optB88-vdW predicts that Sc₂Co in I4/mcm has a site-resolved spin magnetic moment of Sc of 0.00 μB and a site-resolved spin magnetic moment of Co of 0.00 μB.